Simulation summary

When AgCuCdGeS4 [I-4] is calculated with HSE06+D3, the calculated electronic band gap is 1.94 eV.
We ran HSE on Cu2SiTe3 [Cc] and found that its calculated electronic band gap is 0.88 eV.
We ran DD-RSH-CAM on layered alpha-LiAlO2 and found that its calculated electronic band gap is 10.59 eV.
We ran HSE on kappa-Ga2O3 [Pna21] and found that its calculated electronic band gap is 4.29 eV. In experiments on it, the band gap is 4.9 eV (κ).
When MgZn7O8 [Cm] is calculated with HSE, the calculated electronic band gap is 2.80 eV.
We ran DD-RSH-CAM with spin-orbit coupling on NaLi2Al3Sb2Te2Br2 [Pmc21] and found that its calculated electronic band gap is 2.35 eV.
When Ba2PbTiO6 [Pm] is calculated with G0W0 with spin-orbit coupling, the calculated electronic band gap is 2.30 eV.
When Ca3BeV12O32 [P1] is calculated with HSE, the calculated electronic band gap is 2.51 eV.
We ran r²SCAN on La2Co6Al27 [R-3m] and found that its calculated electronic band gap is 0.00 eV.
When K2(NO2)(NO3) [P1] is calculated with r²SCAN, the calculated electronic band gap is 3.10 eV.
When MgAl2SnN4 [Pc] is calculated with r²SCAN+rVV10, the calculated electronic band gap is 2.72 eV.
We ran G0W0 with spin-orbit coupling on Mg15SnTe16 [I-43m] and found that its calculated electronic band gap is 2.63 eV.